Calculated properties

r²SCAN+SOC run on lithium platinum hydride (Li2PtH2) (Immm, no. 71) (remark: The undoped crystal's own electrons and holes change the coefficient by 10 μV/K or more up to 10²¹ per cm³ at 300 K, up to 10²¹ at 600 K and up to 10²¹ at 900 K, and the second set's often at heavier doping and lower temperature too. Those values hang on the overlap, and on giving electrons and holes the same relaxation time. r2SCAN can close a real gap. HSE06 gives these bands no gap) finished: undoped Seebeck coefficient with scattering by density of states (300 K) = 10 μV/K, undoped Seebeck coefficient with scattering by density of states (600 K) = 18 μV/K, undoped Seebeck coefficient with scattering by density of states (900 K) = 21 μV/K
r²SCAN+SOC run on CuAu-ordered GaAlAs2 (P-4m2) finished: undoped Seebeck coefficient with scattering by density of states (900 K) = -695 μV/K
r²SCAN+SOC run on tin telluride (Sn2Te5) (C2/m, no. 12) (remark: The undoped crystal's own electrons and holes change the coefficient by 10 μV/K or more up to 10¹⁸ per cm³ at 300 K, up to 10¹⁹ at 600 K and up to 10¹⁹ at 900 K, and the second set's often at heavier doping and lower temperature too. Those values hang on the gap, and on giving electrons and holes the same relaxation time. r2SCAN usually makes a gap too narrow. HSE06 gives these bands a gap of 0.32 eV) finished: undoped Seebeck coefficient with scattering by density of states (300 K) = 46 μV/K, undoped Seebeck coefficient with scattering by density of states (600 K) = 68 μV/K, undoped Seebeck coefficient with scattering by density of states (900 K) = 83 μV/K
HSE06+SOC run on Ag2SnTe2S (Cmc21, no. 36) finished: undoped Seebeck coefficient with scattering by density of states (300 K) = -830 μV/K, undoped Seebeck coefficient with scattering by density of states (600 K) = -393 μV/K, undoped Seebeck coefficient with scattering by density of states (900 K) = -256 μV/K
r²SCAN+SOC run on ZnIn4P4S (R3m, no. 160) (remark: The undoped crystal's own electrons and holes change the coefficient by 10 μV/K or more up to 10¹⁸ per cm³ at 900 K, and the second set's often at heavier doping and lower temperature too. Those values hang on the gap, and on giving electrons and holes the same relaxation time. r2SCAN usually makes a gap too narrow. HSE06 gives these bands a gap of 1.36 eV) finished: undoped Seebeck coefficient with scattering by density of states (600 K) = -821 μV/K, undoped Seebeck coefficient with scattering by density of states (900 K) = -546 μV/K
r²SCAN+SOC run on silver magnesium fluoride (Ag6MgF8) (R-3, no. 148) (remark: The undoped crystal's own electrons and holes change the coefficient by 10 μV/K or more up to 10¹⁸ per cm³ at 600 K and up to 10²⁰ at 900 K, and the second set's often at heavier doping and lower temperature too. Those values, of which some even have their sign reversed, hang on the gap, and on giving electrons and holes the same relaxation time. r2SCAN usually makes a gap too narrow. HSE06 gives these bands a gap of 2.28 eV; The holes are so heavy that they may hop rather than move in bands, which the calculation assumes) finished: undoped Seebeck coefficient with scattering by density of states (600 K) = -731 μV/K, undoped Seebeck coefficient with scattering by density of states (900 K) = -470 μV/K
r²SCAN+SOC run on ordered MgTe0.5S0.5 (R3m, no. 160) finished: undoped Seebeck coefficient with scattering by density of states (900 K) = -966 μV/K
HSE06+SOC run on chalcopyrite CdGeAs2 (I-42d) finished: undoped Seebeck coefficient with scattering by density of states (300 K) = -873 μV/K, undoped Seebeck coefficient with scattering by density of states (600 K) = -442 μV/K, undoped Seebeck coefficient with scattering by density of states (900 K) = -286 μV/K
r²SCAN+SOC run on calcium scandium sulfide (CaSc2S4) (Pnma, no. 62) finished: undoped Seebeck coefficient with scattering by density of states (900 K) = -338 μV/K
r²SCAN+SOC run on ordered Sb2Se1.5S1.5 (Pmc21, no. 26) (remark: The undoped crystal's own electrons and holes change the coefficient by 10 μV/K or more up to 10¹⁸ per cm³ at 900 K, and the second set's often at heavier doping and lower temperature too. Those values hang on the gap, and on giving electrons and holes the same relaxation time. r2SCAN usually makes a gap too narrow. HSE06 gives these bands a gap of 1.40 eV) finished: undoped Seebeck coefficient with scattering by density of states (600 K) = -830 μV/K, undoped Seebeck coefficient with scattering by density of states (900 K) = -578 μV/K
HSE06+SOC run on Sr3BN3 (P4/mmm, no. 123) finished: undoped Seebeck coefficient with scattering by density of states (900 K) = -707 μV/K
HSE06+SOC run on Ca3ZnON2 (P4/mmm, no. 123) finished: undoped Seebeck coefficient with scattering by density of states (900 K) = 155 μV/K